Simulation summary

According to HSE06, HBrO3 (Cc) has a theoretical minimum direct energy gap of 5.00 eV.
At the HSE06 level, rock-salt LiBr shows a theoretical minimum direct energy gap of 6.21 eV, a mass density of 3.50 g cm⁻³ and a formation energy with respect to competing phases of 27 meV/atom. In the lab, it shows a band gap of 7.6 eV (NaCl structure) and a density of 3.46 g/cm³ (theoretical density).
According to HSE06, Sb2S3 (R-3m) has a theoretical minimum direct energy gap of 0.79 eV. In experiments on Sb2S3 (Pnma), the smallest direct gap is 1.72 eV (single crystal, direct, optical absorption).
According to HSE06, Sr2NI (R-3m) has a theoretical minimum direct energy gap of 2.91 eV, a mass density of 4.87 g cm⁻³ and a formation energy with respect to competing phases of -54 meV/atom.
At the r2SCAN+rVV10 level, MoFeF6 (R-3) shows a theoretical minimum direct energy gap of 0.54 eV.
At the HSE06 level, ScSmRb2Se4 (R-3m) (remark: 4f levels left out) shows a theoretical minimum direct energy gap of 3.09 eV.
According to r2SCANh, TlLi5O4 (I-42m) has a theoretical minimum direct energy gap of 3.18 eV, a mass density of 4.85 g cm⁻³ and a formation energy with respect to competing phases of 64 meV/atom.
At the PBEsol level, RbOH·2H2O (I4mm) shows a theoretical minimum direct energy gap of 5.08 eV.